DFT results

formula, space group, system, functional, change of net moment without 4f moments [μB]
Tl9SmTe6, I4/m, "neutral Te vacancy, site 8h at 0.17 0.65 0, Te-rich", r²SCAN+rVV10, 0.0